Formula; Symmetry; System; Method; Remark; Result
lutetium stannate; Fd-3m, cubic; -; G0W0 with spin-orbit coupling; -; computed VBM–CBM gap 4.98 eV
ZrGeTe; P4/nmm, tetragonal; -; rev-vdW-DF2; -; magnetic moment 0.00 μ_B/atom
TiV2O6; Cm, monoclinic; -; r2SCAN+U+rVV10; -; computed VBM–CBM gap 1.09 eV
Ti8C3N2; C2/m, monoclinic; interstitial Si; r2SCAN meta-GGA; with one N atom pushed out of its site; volume occupied by a single inserted Si atom 13.7 Å^3
MoPt15B16; Cm; -; r2SCAN meta-GGA; -; magnetic moment 0.00 μ_B/atom
Sr2CaF6; P-3m1, trigonal; -; r2SCAN+rVV10; -; "elastic shear modulus 37 GPa; modulus of elasticity 97 GPa"
AgCd2AlTe4; I-4; -; r2SCAN+rVV10; -; heat of formation -0.45 eV per atom
sodium hexahydroxostannate; R-3, rhombohedral; scheme: MBD-FI, parts: layers; HSE06+MBD-FI (on r2SCAN+rVV10's structures); unreliable with an alkali metal; exfoliation energy at the HSE06+MBD-FI level 36.9 meV Å⁻²